DFT results

- ordered ferroelectric Hf0.5Zr0.5O2, interstitial Cu (Cu_i) diffusion, q=+2, unpaired electrons: 1: CCSD(T) embedded in RPA+ (remark: this method missed its lab check) migration energy Em parallel to [1 0 0] 2.00 eV